{"compound": "Pm-3m YbIn(111) on R-3m MgB9N(0001)", "method": "r²SCAN+rVV10", "minimum atom–atom distance between film and substrate [Å]": 2.42, "interface dipole potential [eV]": -1.13}
{"compound": "BeAl₂O₄(101) (Pnma)/Si(100) (Fd-3m) interface", "method": "r²SCAN+rVV10 with HSE06 band edges", "VBO (BeAl₂O₄ − Si) [eV]": -4.23, "CBO (BeAl₂O₄ − Si) [eV]": 3.06}
{"compound": "film of InP(100) (F-43m) on AgAlO₂(10-10) (P6₃/mmc), coincidence cell 2", "method": "r²SCAN+rVV10", "interface separation energy [J m-2]": 0.783, "minimum atom–atom distance between film and substrate [Å]": 2.16, "interface dipole potential [eV]": 0.138}
{"compound": "film of Na₂PtO₂(010) (Immm) on MgSb₂O₆(100) (P4₂/mnm), coincidence cell 2", "method": "r²SCAN+rVV10", "interface separation energy [J m-2]": 0.971, "minimum atom–atom distance between film and substrate [Å]": 2.20, "interface dipole potential [eV]": -2.41}
{"compound": "film of Ca₂ZnN₂(001) (I4/mmm) on MgTiO₃(0001) (R-3), coincidence cell 2", "method": "r²SCAN+rVV10", "interface separation energy [J m-2]": 1.38, "minimum atom–atom distance between film and substrate [Å]": 1.98, "interface dipole potential [eV]": 0.114}
{"compound": "Sr₃P₂O₈(0001) (R-3m)/GaN(10-10) (P6₃mc) interface", "method": "r²SCAN+rVV10 with HSE06 band edges", "VBO (Sr₃P₂O₈ − GaN) [eV]": -1.67, "CBO (Sr₃P₂O₈ − GaN) [eV]": 2.66}
{"compound": "film of La₂TiO₅(100) (Pnma) on Sr₃As₄(010) (Fdd2), coincidence cell 2", "method": "r²SCAN+rVV10", "interface separation energy [J m-2]": 0.967, "minimum atom–atom distance between film and substrate [Å]": 2.36, "interface dipole potential [eV]": 0.138}
{"compound": "Fm-3m TiN(100) on F-43m TbNiSb(100)", "method": "r²SCAN+rVV10", "minimum atom–atom distance between film and substrate [Å]": 1.86, "interface dipole potential [eV]": -0.807}